Calculated properties

r²SCAN predicts that Ru substituting for Zn (RuZn) in hexagonal ZnS (1 in 18) (remark: doubtful: a missing or small moment may come from starting with too little spin, or none) has a mean distance from the doped site to its 4 nearest neighbours of 2.348 Å.
HSE06 predicts that LiNb4O6 [No. 47] has a density of states within about 0.4 eV of the Fermi level of 0.189 states/eV per atom.
MACE-MPA-0+D3(BJ) (machine-learned potential) predicts that Zn substituting for Hg (ZnHg) in CdHg2S3 [No. 5] (1 in 8) has a substitution energy of -0.64 eV.
PET-MAD-S 1.6 (machine-learned potential) gives Hf substituting for La (HfLa) in La2Zn3Al6 [No. 157] (1 in 6) a substitution energy of 2.09 eV.
PET-OMat-S (machine-learned potential) predicts that Mg4RhPd2Au [No. 166] has a lowest optical phonon at the zone centre (negative if imaginary) of 73.13 cm⁻¹.
MACE-MPA-0 (machine-learned potential) gives a neutral Ga vacancy defect (VGa) (5-fold site) in Y2Pt4InGa3 [No. 115] (30-atom cell, from the pure elements) a defect formation energy of 2.00 eV.
HISS gives the (010) surface of Pd2NiTe2 [Ibam] (22.5 Å film) (remark: doubtful: it includes the strain energy of another functional's geometry) a surface energy of 0.19 J/m².
r²SCAN gives BaNiSnGe2 [No. 42] a volume of 22.1 Å³ per atom.
HSEsol gives a (100)-oriented surface of LaNi2SnP [No. 129] (10.6 Å film) (remark: doubtful: it includes the strain energy of another functional's geometry) a surface energy of 1.26 J/m².
PET-OMat-S (machine-learned potential) predicts that Co2Ni3 [No. 166] has a volume of 10.8 Å³ per atom.
PBEsol gives a (100)-oriented surface of SrIn2Bi [No. 59] (9.7 Å film) a work function of 3.47 eV.
PBEsol predicts that a neutral N interstitial in Ta4CN [C2/m] (36-atom cell) has a density of states within about 0.4 eV of the Fermi level of 0.351 states/eV per atom.
r2SCAN+SOC predicts that a (11-20)-oriented surface of MgSc2Au4In [No. 166] (11.7 Å film) has a theoretical band gap of 0.00 eV.
r2SCAN+D3(BJ) predicts that a sheet of CaPS3 [R-3] (4 layers) has an electron affinity of 3.94 eV.
r²SCAN gives a (110)-oriented film of Pd4AuCu (about 12 Å thick) a work function of 5.15 eV.
r²SCAN gives HfZrPt2AlBi [I-4] an energy of formation of -1.01 eV per atom.